Calculated properties

## gas-phase reaction PH2(NiPr2) → PH + HNiPr2
PBE0-D3(BJ) results
remark: not checked against measurements
reaction enthalpy at 298 K: 197.1 kJ/mol
reaction entropy at 298 K and 1 bar: 159 J/(mol K)

## a-SiO<sub>2</sub> slab with 4.1 surface OH per nm², reaction O-H* + GeH4 → O-GeH3* + H2, 1.45 nm² cell, gas at 10 Pa
transition-state theory on optB88-vdW//r2SCAN+rVV10 results
remark: r2SCAN+rVV10 missed its lab check on sticking probabilities; one patch of a glass that a learned potential made; the slab has a lower form
log10 of the reverse rate constant in s⁻¹ (250 °C): -5.0
log10 of the reaction probability per collision (250 °C): -15.0

## an isolated pair of neutral P and Re atoms, lowest electronic state found
scalar-relativistic r2SCAN results
highest occupied orbital energy (2 Å apart): -4.67 eV

## gas-phase dissociative electron attachment e⁻ + ZnMe(NC4H8) → ZnMe⁻ + NC4H8, ligand: pyrrolidino
PBE0-D3(BJ)//ωB97X-D3(BJ) results
remark: not checked against measurements
thermochemical threshold energy at 0 K: 2.00 eV

## clean amorphous InGaZnO<sub>4</sub> surface, O atom (bonded to C and Si; O-C 1.41 Å, O-Si 1.69 Å) of intact adsorbed Si(OEt)4, coverage 0.86 per nm²
PBEsol ΔSCF on r2SCAN+rVV10 geometries results
remark: not checked against measurements; one small patch, and a learned potential made the glass; at best metastable, as a reacted form is lower
core-level O 1s binding-energy shift (relative to O bonded to C and Si in gaseous Si(OEt)4): -0.55 eV

## additional zinc atom in the amorphous Al<sub>2</sub>SiO<sub>5</sub> matrix, charge +2, Fermi level at mid-gap, mean over cells' lowest sites
r2SCAN results
remark: not checked against measurements; a learned potential made the glass
solution energy (against bulk Zn): 0.72 eV
solution energy (against a free Zn atom): -0.75 eV

## gas-phase EI fragmentation pathway ZrF<sub>3</sub>Cl + e⁻ → ZrF<sub>2</sub>Cl + F⁺ + 2e⁻
B2GP-PLYP-D3(BJ)//ωB97X-D3(BJ) results
remark: not checked against measurements
thermochemical threshold energy at 0 K: 24.00 eV

## the aqueous cleavage of the B-O bond of BF2-OSi(OH)3 (a cluster model of borosilicate glass) by acid hydrolysis with H3O⁺, 3 further explicit waters, etchant at 1 mol/L, associative path
PBE0-D3(BJ)/SMD//B3LYP-D4 results
remark: this method missed its lab check; the change with temperature is unreliable; rough, as its top isn't a saddle; a lower path may exist; probably too high, as the hydronium must stay beside the bond
log10 of the Eyring rate per bond in s⁻¹ (80 °C, 1 mol/L of etchant): 4.8
log10 of the Eyring rate per bond in s⁻¹ (160 °C, 1 mol/L of etchant): 4.5

## AlH(CH3)Cl adsorbed on Al-terminated θ-CuAl2(001)
detailed balance with unit sticking on r2SCAN+rVV10//rev-vdW-DF2 results
remark: the same calculation in rev-vdW-DF2 missed its lab check on binding energies
log10 of the desorption rate constant in s⁻¹ (200 °C): -2.5
log10 of the desorption rate constant in s⁻¹ (300 °C): 1.0
log10 of the desorption rate constant in s⁻¹ (400 °C): 3.3

## rhombohedral Na-Li-Sn compound NaLi<sub>5</sub>Sn<sub>4</sub> in #160, r2SCAN structure
r2SCAN with spin–orbit coupling + Boltzmann transport with a constant mean free path results
remark: the same calculation in r2SCAN missed its lab check
apparent carrier density from the size of the mean Hall coefficient at 295 K: 0.637 ×10²² cm⁻³
Hall mobility at 295 K per nm of mean free path: 2.69 cm²/(V s)

## 4H-SiC(0001), with one OH on each top Si atom, etch step (*C)3Si(OH) + HF(g) + HF(g) → (*C)3SiF + HF(g) + H2O(g) (HF replacing OH, with a second HF as the proton's relay), 0.98 nm² cell
HSE06-D3(BJ)//r2SCAN+rVV10 results
remark: r2SCAN+rVV10 missed its lab check on barriers; on the hexagonally stacked one of this polytype's two terraces
activation barrier (from the adsorbed state): 2.00 eV
transition-state energy (relative to the separated reactants): 1.05 eV
reverse barrier (from the adsorbed products): 2.16 eV

## S on N's site in free-standing monolayer h-BN
rev-vdW-DF2 results
most stable charge with Fermi level in mid gap: 1 e

## (benzene)(1,3-cyclohexadiene)ruthenium adsorbed on bare Ru(0001), coverage 0.99 per nm², intact
r2SCAN+rVV10 results
remark: partly dissociated, with a bond stretched by over 18%; at best metastable, as a reacted form is lower in r2SCAN+rVV10
net Bader charge on the adsorbate: -0.58 e
work function change on adsorption: -1.56 eV

## β-Si<sub>3</sub>N<sub>4</sub>(0001) with 6.0 × 10¹⁴ NH<sub>2</sub>/cm² and 6.0 × 10¹⁴ NH/cm², etch step (*N)2(*NH)SiF + H2O(g) → (*N)2SiF(OH)···*NH2 (H2O adding across the Si-N back bond (to *NH); biaxially strained by -4%), 1.38 nm² cell
rev-vdW-DF2//r2SCAN+rVV10 results
remark: not checked against measurements
adsorption energy before reaction (negative if bound): -0.42 eV
reaction energy (from the separated reactants to the product): 0.69 eV

## a-HfO<sub>2</sub> slab with 6.7 surface OH per nm², tetrakis(ethylmethylamido)hafnium adsorbed on a full inhibitor layer of trimethoxy(propyl)silane (bound by Si(nPr)(OMe)3 + H* → SiC5H13O2* + CH4O; 2.5 per nm²), less one molecule per cell,, 1.19 nm² cell
transition-state theory on rev-vdW-DF2//r2SCAN+rVV10 results
remark: not checked against measurements; crowded by its periodic images; one patch of a glass that a learned potential made; with estimated vibrations
log10 of the rate constant of molecular desorption in s⁻¹ (150 °C): 11.3

## the gas-phase reaction Rh(OAc)3 → Rh(OAc)2 + OAc
ωB97M-V//PBE0-D3(BJ) results
remark: not checked against measurements
bond dissociation enthalpy at 298 K: 297.1 kJ/mol
Gibbs energy of reaction at 298 K and 1 bar: 237 kJ/mol
Gibbs energy of reaction at 500 K and 1 bar: 196 kJ/mol
Gibbs energy of reaction at 700 K and 1 bar: 155 kJ/mol

## RhAl in Pm-3m
RPBE on rescaled r2SCAN geometries results
remark: not checked against measurements
bulk ballistic conductance per area at 300 K (along [100]): 0.479 ×10¹⁵ S/m²

## gas-phase reaction InEt2(hmds) → InEt2 + hmds, hmds: bis(trimethylsilyl)amido
a collision-limit estimate on ωB97M-V//PBE0-D3(BJ) results
remark: not checked against measurements
log10 of an upper bound on the high-pressure rate constant in s⁻¹ (200 °C): -18.3
log10 of an upper bound on the high-pressure rate constant in s⁻¹ (300 °C): -11.4
log10 of an upper bound on the high-pressure rate constant in s⁻¹ (400 °C): -6.5

## cubic Cu in #225, solute element Ag at the (111)-oriented free surface, unreconstructed, with the B step (close-packed, with a triangular microfacet), on the vicinal (332) surface with terraces 11.7 Å wide, one Ag per 7.6 Å of step, with Ag in place of a top-layer Cu atom at the step's foot
PBEsol results
height above the unrelaxed step edge: -1.93 Å
offset from the unrelaxed step edge towards the lower terrace: 0.85 Å
shortest Ag-Cu distance: 2.53 Å

## amorphous multicomponent oxide with In, Ga and Zn cations in a mole ratio of 1:1:2, Ga atom (neighbours O at 1.83, 1.85 and 1.88 Å; nearest metal Ga at 2.97 Å; 1.94 Å from the defect) with the most spin in its sphere at an O vacancy (charge +1; the missing O was bonded to 1 Ga and 2 Zn; nearest metals Ga at 1.9 Å, Zn at 2.1 Å, Zn at 2.5 Å, Zn at 3.2 Å and Ga at 3.3 Å)
LAK on r2SCAN geometries results
remark: a learned potential made the glass; this form is never the stable one in HSE06
net s spin on the atom (in its PAW sphere): 0.099 electrons
net p spin on the atom (in its PAW sphere): 0.101 electrons
net d spin on the atom (in its PAW sphere): 0.003 electrons

## In-doped wurtzite Al<sub>0.67</sub>Sc<sub>0.33</sub>N with In on 4.17% of cation sites, stress-free, one quasi-random Al30Sc16In2N48 cell, lowest unconstrained path found for polarization reversal in 48 formula units
PBEsol results
remark: not checked against measurements
switching barrier: 64.0 meV per formula unit

## unsupported (001) nanosheet of 2 cation layers taken from the θ polymorph of Al<sub>2</sub>O<sub>3</sub> (C2/m), indexed on a 11.8 × 2.9 × 5.6 Å cell, bare
one-shot HSE06 on r2SCAN+rVV10 orbitals and geometries results
remark: not checked against measurements; the film left that phase as it relaxed, and what it became depends on the search; the k-mesh can miss a band edge
ionisation energy (mean of both faces): 7.69 eV
electron affinity (mean of both faces): 2.88 eV
calculated band gap (counting any surface states): 4.81 eV

## clean Si0.5Ge0.5(001)-2×1, band of the Si-H stretch of SiH bonded to Ge and two Si (one mode per cell) at the reacting site after the step AsH3(g) → AsH2* + H* (at the two atoms of one dimer (bare Si and bare Si)), 2.5 nm² cell
PBEsol results
remark: the product may have lower forms
harmonic wavenumber: 2094 cm-1

## missing O atom near the interface of amorphous HfO<sub>2</sub> with amorphous In<sub>2</sub>O<sub>3</sub>, 0.6 Å into the amorphous In2O3 from interface 1, total charge 0, reaction: the O vacancy + H2 → 2 H on its cations
r2SCAN results
remark: one path at one site in one model; not checked against measurements
energy of the initial state relative to the neutral site alone and H2 in the gas: 0.61 eV
energy of the transition state relative to the neutral site alone and H2 in the gas: 1.73 eV
energy of the final state relative to the neutral site alone and H2 in the gas: 0.72 eV

## decomposition of adsorbed CHCHCHC to adsorbed CHCHC and adsorbed CH on the Rh(111) surface
r2SCAN+rVV10//rev-vdW-DF2 results
remark: the same calculation in rev-vdW-DF2 missed its lab check; the slab's lower magnetic state isn't used
activation barrier from the adsorbed reactant: 0.96 eV

## free pair of neutral scandium and technetium atoms, lowest electronic state found, classical scattering by the repulsive part of the potential, Sc striking Tc at rest, by laboratory energy
scalar-relativistic r2SCAN results
remark: not checked against measurements
nuclear stopping cross section (at 146 eV): 230 eV Å²
nuclear stopping cross section (at 438 eV): 447 eV Å²
nuclear stopping cross section (at 1459 eV): 832 eV Å²
nuclear stopping cross section (at 4378 eV): 1250 eV Å²

## amorphous Al<sub>2</sub>SiO<sub>5</sub> network, reaction Si-O + NH3 → Si-NH2 + H-O of one molecule with one Si-O bond, at one 1.61 Å bond picked as typical, with the attacked Si bonded to 4 O, and the leaving O to 1 Si and 1 Al at an angle of 150° to the bond
r2SCAN+rVV10 results
remark: this method missed its lab check on reaction energies; a learned potential made the glass; other bonds change too; the search is unsure in glasses with a metal; the attacked bond doesn't fully break
reaction energy (from the free gas and the empty glass, negative if favourable): 1.49 eV

## bare TiN(100), reaction C5H4N* + H2 → pyridine + H* at a full inhibitor layer of pyridine (bound by pyridine → C5H4N* + ½ H2; 4.5 per nm²), 1.78 nm² cell
r2SCAN+rVV10 results
Bader charge of the reacting C atom at the transition state: 0.20 e
Bader charge of the reacting N atom at the transition state: -1.31 e

## amorphous Ga-Zn oxide (Ga:Zn = 1:5), O atom (neighbours Zn at 1.95 Å (which has 4 O), Zn at 2.00 Å (4 O), Zn at 2.02 Å (4 O), Zn at 2.11 Å (3 O); 2.23 Å from the defect) at an O vacancy (charge +1; the missing O was bonded to 4 Zn; nearest metals Zn at 1.8 Å, Zn at 2.1 Å, Zn at 2.3 Å, Zn at 2.5 Å and Zn at 3.4 Å)
r2SCAN results
remark: not checked against measurements; a learned potential made the glass; this form is never the stable one in HSE06
isotropic ¹⁷O hyperfine coupling: -65.6 MHz
principal ¹⁷O hyperfine value (smallest in size): -58.2 MHz
principal ¹⁷O hyperfine value (middle in size): -58.4 MHz
principal ¹⁷O hyperfine value (largest in size): -80.1 MHz

## amorphous In-Zn oxide (In:Zn = 1:3), O atom (bonded to 1 In and 2 Zn; to 1 In and 3 Zn without the defect; 3.29 Å from the defect) at interstitial H (charge -1; as a hydroxyl; nearest metals Zn at 2.3 Å, Zn at 2.3 Å, Zn at 2.4 Å, Zn at 2.5 Å and Zn at 2.7 Å)
r2SCAN results
remark: not checked against measurements; a learned potential made the glass; it may ionize in a larger cell; metals trap two of the electrons, and in HSE06 such forms are almost never as stable as charge +1; includes a lasting rearrangement of the glass; without the cell's charged background, about 0.2 eV higher per unit of positive charge; with the core hole its sign may differ
initial-state O 1s binding-energy shift (relative to its element's mean in the defect-free film): -0.48 eV
initial-state O 1s binding-energy shift (relative to the same atom without the defect): -0.42 eV

## the gas-phase dissociation TiCl3(NH3) → TiCl3 + NH3
r2SCAN-D4//ωB97X-D3(BJ) results
remark: not checked against measurements
bond dissociation energy at 0 K: 1.16 eV

## clean GaN(11-20), reaction Mg (adatom) + Ga (top layer) → Mg (top layer) + Ga (adatom) (an adatom's exchange into the top layer), 1.14 nm² cell
transition-state theory on HSE06-D3(BJ)//r2SCAN+rVV10 results
remark: not checked against measurements
log10 of the rate constant of crossing the barrier in s⁻¹ (700 °C): 9.2
log10 of the rate constant of crossing the barrier in s⁻¹ (900 °C): 9.8
log10 of the rate constant of crossing the barrier in s⁻¹ (1100 °C): 10.2